DFT results

| Formula | System | Functional | Remark | Result |
|---|---|---|---|---|
| Mo((CH3)3CN)2Cl2 adsorbed on Mo(110) precovered with 6.8 Cl per nm² | 1.75 nm² cell | rev-vdW-DF2 | a ligand has nearly left the adsorbed molecule | minimum Mo-Mo bond length between adsorbate and surface 2.75 Å; nearest surface Mo distance from adsorbate N 2.07 Å; nearest surface Mo distance from adsorbate Cl 2.49 Å; longest C–C bond in the adsorbed species 1.54 Å; longest molybdenum-nitrogen bond length in the adsorbate 1.90 Å; longest carbon-nitrogen bond length in the adsorbate 1.49 Å |
| MoO₂Br₂ adsorbed on a silicon-terminated Mo₃Si(110) slab precovered with 17.7 molybdenum atoms per nm² | slab cell with a surface area of 1.35 nm² | rev-vdW-DF2 | it may split as it lands | minimum Mo-Mo bond length between adsorbate and surface 2.68 Å; nearest surface Mo distance from adsorbate Br 2.53 Å; nearest surface Mo distance from adsorbate O 1.85 Å; longest molybdenum-bromine bond length in the adsorbate 2.75 Å; longest molybdenum-oxygen bond length in the adsorbate 2.13 Å |